| Compound | Space group | System | Theory | Result |
|---|---|---|---|---|
| ordered Ge0.6Si0.4 | #141 | - | GFN1-xTB (tight binding) | theoretical energy separation between the highest filled and lowest empty states 0.153 eV |
| In7 N1 P6 | #44 | neutral P vacancy (site 2 of 3), supercell of 28 atoms | WC | theoretical energy separation between the highest filled and lowest empty states 0.000 eV |
| Al1 Ga5 In1 Sb7 | #8 | Se-on-Sb substitution (site 4 of 7), 1/21 substitution | HSE06 | theoretical energy separation between the highest filled and lowest empty states 0.000 eV |
| B2 Cu1 O6 Sn1 | #2 | - | HSE06 | theoretical energy separation between the highest filled and lowest empty states 3.891 eV; highest spin moment of any atom 0.790 μ_B |
| Ge2 Si7 Sn3 | #6 | As-on-Ge substitution (next to 3 Si and 1 Sn), 1/8 substitution | PBEsol | theoretical energy separation between the highest filled and lowest empty states 0.000 eV |
| Al2 C1 Nb3 | #213 | Zn-on-Al substitution, 1/8 substitution | r²SCAN | theoretical energy separation between the highest filled and lowest empty states 0.000 eV |
| Cd1 F6 Ni1 | #148 | Ag-on-Cd substitution, 1/4 substitution | HSE06 | theoretical energy separation between the highest filled and lowest empty states 1.272 eV; total spin magnetic moment of the cell 1 μ_B; highest spin moment of any atom 0.704 μ_B |
| In2Ga4P3As3 | P1 | neutral Ga vacancy (next to 1 As and 3 P), 24-atom cell | HSE06 | theoretical energy separation between the highest filled and lowest empty states 0.000 eV |
| Eu2 I2 O1 | #72 | - | PBEsol | theoretical energy separation between the highest filled and lowest empty states 0.000 eV |
| titanium dibromide | #12 | - | GAM | theoretical energy separation between the highest filled and lowest empty states 0.142 eV |
| In1 P1 S2 Se2 | #1 | Bi-on-S substitution (site 1 of 2), 1/12 substitution | MS-B86bl | theoretical energy separation between the highest filled and lowest empty states 0.737 eV |
| La2 O5 Zr1 | #63 | neutral La vacancy, supercell of 32 atoms | HSEsol | theoretical energy separation between the highest filled and lowest empty states 2.494 eV; total spin magnetic moment of the cell 1 μ_B; highest spin moment of any atom 0.692 μ_B |